Calculated properties

compound  symmetry  system  functional  remark  result
diamond cubic elemental silicon  Fd-3m  S_Si-Te_Si associate, charge +1, spin 1/2, about Cs symmetry, nucleus: S with 3 Si at 2.29 to 2.31 Å, part of the defect, 2.31 Å from the atom with the most spin  r2SCAN on HSE06 geometries  probably depends on the cell's size; sensitive to the k-mesh  ³³S nuclear quadrupole coupling constant 30.1 MHz; atomic spin population (Voronoi partitioning) 0.025 electrons
monoclinic hafnium dioxide  -  Ba_Hf-S_O associate, charge +1, spin 1/2, on the O site with 3 Hf at a mean 2.08 Å, about C1 symmetry, nucleus: S with 2 O at 1.66 to 2.02 Å, 3 Hf at 2.48 to 3.21 Å and 1 Ba at 2.84 Å, part of the defect and with the most spin  r2SCAN on HSE06 geometries  this charge is never the stable one; the sign means little, as η is near 1  ³³S nuclear quadrupole coupling constant -46.9 MHz
low quartz (silicon dioxide)  -  S_O-F_i associate, charge 0, spin 1/2, about C1 symmetry, nucleus: S with 1 Si at 2.09 Å, part of the defect and with the most spin  PBEsol on HSE06 geometries  -  ³³S nuclear quadrupole coupling constant -36.3 MHz; atomic spin population (Voronoi partitioning) 0.768 electrons
C  Fd-3m  S on C's site, charge -1, spin 1/2, about C2v symmetry, nucleus: S with 4 C at 1.71 to 1.80 Å, part of the defect and with the most spin  DD-PBE0 on HSE06 geometries  probably depends on the cell's size  ³³S nuclear quadrupole coupling constant 13.1 MHz; atomic spin population (Voronoi partitioning) 0.256 electrons
monoclinic gallia  -  S_O-V_Ga associate, charge 0, spin 1/2, on the Ga site with 4 O at a mean 1.84 Å and the O site with 3 Ga at a mean 1.87 Å, about C1 symmetry, nucleus: S with 1 O at 1.60 Å and 1 Ga at 2.30 Å, part of the defect and with the most spin  r2SCAN on HSE06 geometries  a lower, rearranged state exists; the sign means little, as η is near 1  ³³S nuclear quadrupole coupling constant -35.0 MHz